NbFe4In [F-43m] / r²SCAN / formation energy: 0.0 eV/atom
CuRu3O12 [R3c] / r2SCAN+U / formation energy: -0.8 eV/atom
AlRh4Hf3 [P4/mmm] / r²SCAN / formation energy: -0.9 eV/atom
Mg4Ba3Si4 [Immm] / r²SCAN / formation energy: -0.4 eV/atom